formula; space group; method; E_form [eV/atom]
Ni6PtGa; P4/mmm; PBEsol; -0.15
YPt4In; Cmmm; r2SCAN; -0.82
Na6Li6Hf4Ti3S18; P-1; r2SCAN; -1.59
Ti2VSiP5; Pmn2_1; r2SCAN+rVV10; -0.82
Ti2W13Fe; R-3m; r2SCAN; 0.00
MgMn4Ge3; P4mm; r2SCAN; -0.17
TaRh3Ge3; Pnma; r2SCAN; -0.38
FeCo2Pd2Pt; Cmmm; r2SCAN; -0.10